* intermetallic Mn3Nb2Ru3 [Cmmm, orthorhombic]: PET-OMat-S (machine-learned potential) incompressibility 206 GPa
* NpN (neptunium nitride) [Fm-3m, cubic]: r2SCAN (remark: doubtful) incompressibility 176 GPa
* Al1 Au2 In1 S1 Se3 [P1, triclinic]: PET-OMAD-S (machine-learned potential) incompressibility 26 GPa
* Cs2SrF4 (cesium strontium fluoride) [I4/mmm, tetragonal]: SevenNet-l3i5 (machine-learned potential) incompressibility 27 GPa